{"compound": "(110)-oriented B2 IrAl surface", "space_group": "Pm-3m, cubic", "system": "film thickness 4.2 Å", "method": "PET-OMat-S (machine-learned potential)", "γ_surf [J m-2]": 2.03}
{"compound": "(010)-oriented CoWP surface", "space_group": "Pnma, orthorhombic", "system": "film thickness 5.6 Å", "method": "r²SCAN", "computed VBM–CBM gap [eV]": 0.00}
{"compound": "WHfS4", "space_group": "Imma", "method": "PET-OMAD-S (machine-learned potential)", "bulk modulus B_0 [GPa]": 60}
{"compound": "HfTa2ZrSi4", "space_group": "Pmm2, orthorhombic", "system": "neutral Va_Hf center, 32-atom host supercell", "method": "WC", "electronic density of states near the Fermi level (within about 0.4 eV) [states/eV per atom]": 0.560}
{"compound": "MoIr", "space_group": "P-6m2, hexagonal", "method": "PBEsol", "E_form [eV per atom]": -0.22}
{"compound": "InSe", "space_group": "Pnnm", "system": "(010) surface, 5.6 Å film", "method": "LDA", "remark": "doubtful", "computed VBM–CBM gap [eV]": 0.00, "experimental value": "bulk InSe (phase not stated): band gap 1.19 eV (single crystal, 293 K)"}
{"compound": "Al8Te2Se3S3", "space_group": "Cm, monoclinic", "system": "nanosheet, 2-layer", "method": "HSE06@PBE", "remark": "doubtful", "CBM depth below vacuum [eV]": 3.57}
{"compound": "Hg2Zn3S5", "space_group": "P1, triclinic", "system": "neutral H_i center, 30-atom host supercell", "method": "PBEsol", "maximum host-atom displacement [Å]": 0.860}